First-principles data

formula & space group & system & functional & remark & result \\
\hline
BaNb$_{2}$P$_{2}$O$_{11}$ & R-3m & - & PBE & - & formation energy -2.67 eV per atom \\
SnSi$_{7}$ & Pm & +0.5% biaxial strain in the (001) plane & PBEsol & - & volume 21.7 Å³ per atom \\
HfTiO$_{4}$ & C2/m & +2% biaxial strain in the (010) plane & PET-OMat-S (machine-learned potential) & - & energy relative to the unstrained cell 10.10 meV/atom; mean in-plane stress, positive in tension 5.894 GPa \\
MoSeTe & - & sheet, +1.5% uniaxial strain in its plane, at right angles to a shortest lattice vector, other dimensions held & PBE & - & mean distance to the nearest neighbour 2.616 Å; height between the outermost atoms 3.464 Å; shortest distance from Mo to its first shell of neighbours 2.562 Å; longest distance from Mo to its first shell of neighbours 2.734 Å \\
Ga3PAsSb & P3m1 & - & PET-OMat-S (machine-learned potential) & - & volume 24.8 Å³ per atom \\
CoSbS & P213 & -1.5% uniaxial strain along [001] & PBE & - & energy relative to the unstrained cell 2.936 meV/atom; uniaxial stress, positive in tension -3.706 GPa \\
AlSe & - & two-dimensional structure, -0.75% uniaxial strain along a shortest lattice vector & r²SCAN & - & lattice constant a 3.735 Å; lattice constant b 9.986 Å; mean distance to the nearest neighbour 2.447 Å; height between the outermost atoms 3.192 Å; shortest distance from Se to its first shell of neighbours 2.447 Å; longest distance from Se to its first shell of neighbours 2.480 Å \\
CsRbSnBr$_{2}$Cl$_{4}$ & I-4m2 & - & PBE & - & volume 34.8 Å³ per atom \\
Y$_{3}$CF$_{5}$ & P-62m & at 6 GPa & r²SCAN & - & lattice constant a 6.394 Å; lattice constant c 3.400 Å; density 5.155 g/cm³; mean distance to the nearest neighbour 2.272 Å; shortest distance from Y to its first shell of neighbours 2.231 Å; longest distance from Y to its first shell of neighbours 2.252 Å \\
RuIr & P4/mmm & - & PBE & - & volume 14.1 Å³ per atom \\
TaNb$_{3}$C$_{4}$ & Pm & on the lattice of TaNb3N4 & PBE & - & mean distance to the nearest neighbour 2.036 Å; mean distance from the C site to its 4 nearest neighbours 2.043 Å \\
LaTiTaO$_{6}$ & Pna2$_{1}$ & -1.5% biaxial strain in the (001) plane & PBE & - & lattice constant a 10.93 Å; lattice constant b 5.393 Å; lattice constant c 7.688 Å; density 6.795 g/cm³; mean distance to the nearest neighbour 1.973 Å; shortest distance from O to its first shell of neighbours 1.861 Å \\
ScAl3N4 & P3m1 & on the lattice of GaAl3N4 & LDA & - & mean electron effective mass 0.92 electron masses \\
KMgBi & P4/nmm & - & AM05 & without LO-TO splitting & highest zone-center phonon frequency 253 cm⁻¹ \\
Cd2InGa3O8 & R-3m & - & PBEsol & doubtful & hole mass (harmonic mean over directions) 2.551 m_e \\
VMoGe$_{4}$ & P2$_{1}$/m & -3% uniaxial strain along [100], other dimensions held & PBE & - & density of states within about 0.4 eV of the Fermi level 0.449 states/eV per atom; energy relative to the unstrained cell 11.55 meV/atom; uniaxial stress, positive in tension -7.969 GPa \\